Calculated properties

A surface W atom (bonded to 10 W, and to Si and Cl of the adsorbate; 0.1 Å above the adsorbate-free surface's top heavy atom; one of 2 alike) beside reacted SiCl4 (split into ClSi (on W) and 3 × Cl (on W)) on clean (110) surface of tungsten (areal coverage of 0.88 per square nanometer) was studied in r2SCAN ΔSCF on r2SCAN+rVV10 geometries (remark: its lab check passed, but had no case like this; other products may be lower), where its W 4f7/2 binding energy (referenced to the Fermi level, calibrated to one measured line) equals 31.24 eV, its W 4f7/2 core-level shift with respect to the substrate line equals -0.15 eV, its initial-state W 4f7/2 chemical shift referenced to the substrate signal equals -0.05 eV and its W 4f7/2 core-level shift from the substrate line (final-state part only) equals -0.10 eV.